{"compound": "monoclinic Ga8Al3", "space_group": "C2/m", "system": "(100)-oriented surface, 8.5-Å-thick slab", "method": "PBEsol+SOC", "remark": "doubtful: the cells may differ in a second way, such as a distortion that only some of them made, so their differences needn't come from the stated change", "D(E) averaged from about 0.2 eV below to about 0.2 eV above EF [states/eV per atom]": 0.340}
{"compound": "MgSc5Ni4", "space_group": "P4/mmm", "method": "DFT-LDA", "D(E) averaged from about 0.2 eV below to about 0.2 eV above EF [states/eV per atom]": 0.768}
{"compound": "tetragonal Ta4FeCo", "space_group": "I422", "system": "(100)-oriented surface, 6.0-Å-thick slab", "method": "vdW-DF2", "D(E) averaged from about 0.2 eV below to about 0.2 eV above EF [states/eV per atom]": 1.191}
{"compound": "tetragonal Ag3Sn", "space_group": "I4/mmm", "method": "MS0", "D(E) averaged from about 0.2 eV below to about 0.2 eV above EF [states/eV per atom]": 0.277, "average Fermi velocity [10⁵ m/s]": 9.549}
{"compound": "TaAs", "space_group": "P63/mmc", "system": "(10-10) surface, 11.6 Å film", "method": "r2SCAN meta-GGA", "D(E) averaged from about 0.2 eV below to about 0.2 eV above EF [states/eV per atom]": 0.565}
{"compound": "hexagonal NbIrCo", "space_group": "P63/mmc", "method": "DFT (PBEsol)", "D(E) averaged from about 0.2 eV below to about 0.2 eV above EF [states/eV per atom]": 0.775, "Hill-averaged shear modulus GH [GPa]": 127.8, "E_Hill [GPa]": 334.6, "elastic stiffness c11 [GPa]": 485.1, "elastic stiffness c12 [GPa]": 242.8, "elastic stiffness c13 [GPa]": 157.1}
{"compound": "NiAu5", "system": "slab cut parallel to the (100) plane, ~13 Å thick ({100} of the parent tetragonal lattice)", "method": "r2SCAN meta-GGA", "D(E) averaged from about 0.2 eV below to about 0.2 eV above EF [states/eV per atom]": 0.505}
{"compound": "tetragonal Hf4CN", "space_group": "I41md", "system": "(100)-oriented surface, 7.5-Å-thick slab", "method": "DFT (PBEsol)", "D(E) averaged from about 0.2 eV below to about 0.2 eV above EF [states/eV per atom]": 0.782}
{"compound": "cubic SrPtGe", "space_group": "P213", "system": "(001)-oriented surface, 9.9-Å-thick slab", "method": "HSE06 hybrid DFT", "D(E) averaged from about 0.2 eV below to about 0.2 eV above EF [states/eV per atom]": 0.345}
{"compound": "PdAl", "system": "slab cut parallel to the (110) plane, ≈10 Å thick, Al → Zn substitution at the outermost Al sites", "method": "r2SCAN meta-GGA", "D(E) averaged from about 0.2 eV below to about 0.2 eV above EF [states/eV per atom]": 0.311}
{"compound": "tetragonal RuSn2", "space_group": "I4/mcm", "system": "(100)-oriented surface, 6.4-Å-thick slab", "method": "r2SCAN+SOC", "D(E) averaged from about 0.2 eV below to about 0.2 eV above EF [states/eV per atom]": 0.317}
{"compound": "TiPd2Sn", "system": "slab cut parallel to the (110) plane, ≈9 Å thick, Pd → Pt substitution at the outermost Pd sites", "method": "MVS", "D(E) averaged from about 0.2 eV below to about 0.2 eV above EF [states/eV per atom]": 0.756}
{"compound": "tetragonal Ti8Si", "space_group": "I4/mmm", "method": "DFT (PBEsol)", "D(E) averaged from about 0.2 eV below to about 0.2 eV above EF [states/eV per atom]": 1.189, "Hill-averaged shear modulus GH [GPa]": 48.30, "E_Hill [GPa]": 128.6, "elastic stiffness c11 [GPa]": 189.4, "elastic stiffness c12 [GPa]": 87.90, "elastic stiffness c13 [GPa]": 105.4}
{"compound": "Pt5In", "system": "slab cut parallel to the (010) plane, ≈8-Å-thick layer, film plane {110} in the underlying cubic frame, outermost Pt exchanged for Pd", "method": "r2SCAN meta-GGA", "D(E) averaged from about 0.2 eV below to about 0.2 eV above EF [states/eV per atom]": 1.144}
{"compound": "trigonal RuNi", "space_group": "P3m1", "system": "(11-20)-oriented surface, 7.9-Å-thick slab", "method": "HISS", "D(E) averaged from about 0.2 eV below to about 0.2 eV above EF [states/eV per atom]": 0.642}
{"compound": "trigonal Cu2SnP2", "space_group": "P-3m1", "system": "(10-11)-oriented surface, 5.9-Å-thick slab", "method": "r2SCAN meta-GGA", "D(E) averaged from about 0.2 eV below to about 0.2 eV above EF [states/eV per atom]": 0.515}
{"compound": "tetragonal Ta2WMn", "space_group": "P4/mmm", "system": "(110)-oriented surface, 4.4-Å-thick slab", "method": "r2SCAN meta-GGA", "D(E) averaged from about 0.2 eV below to about 0.2 eV above EF [states/eV per atom]": 0.917, "spin polarization near EF [%]": -40.09, "largest local magnetic moment (spin contribution) [μB]": 3.261}
{"compound": "tetragonal RuPd2NiGe2", "space_group": "P42/nmc", "system": "(001)-oriented surface, 6.4-Å-thick slab", "method": "HSE06 hybrid DFT", "remark": "doubtful", "D(E) averaged from about 0.2 eV below to about 0.2 eV above EF [states/eV per atom]": 0.626}
{"compound": "tetragonal MoNi4", "space_group": "I4/m", "system": "(100)-oriented surface, 5.7-Å-thick slab", "method": "DFT-LDA", "D(E) averaged from about 0.2 eV below to about 0.2 eV above EF [states/eV per atom]": 1.355}
{"compound": "orthorhombic Ag3SeF2", "space_group": "Immm", "system": "(010)-oriented surface, 5.2-Å-thick slab", "method": "r2SCAN meta-GGA", "D(E) averaged from about 0.2 eV below to about 0.2 eV above EF [states/eV per atom]": 0.241}
{"compound": "Nb2In5", "system": "slab cut parallel to the (100) plane, ≈10 Å thick, In → Zn substitution at the outermost In sites", "method": "HSEsol", "D(E) averaged from about 0.2 eV below to about 0.2 eV above EF [states/eV per atom]": 0.678}
{"compound": "tetragonal MgZr", "space_group": "P4/nmm", "system": "(110)-oriented surface, 10.8-Å-thick slab", "method": "r2SCAN meta-GGA", "D(E) averaged from about 0.2 eV below to about 0.2 eV above EF [states/eV per atom]": 1.041}
{"compound": "hexagonal Y3RhPd2Sn3", "space_group": "P-62m", "system": "(10-10)-oriented surface, 13.0-Å-thick slab", "method": "DFT (PBEsol)", "D(E) averaged from about 0.2 eV below to about 0.2 eV above EF [states/eV per atom]": 0.579}
{"compound": "HgTl", "space_group": "Pm-3m", "system": "(110) surface, 13.3 Å film", "method": "LDA (VWN)", "D(E) averaged from about 0.2 eV below to about 0.2 eV above EF [states/eV per atom]": 0.473}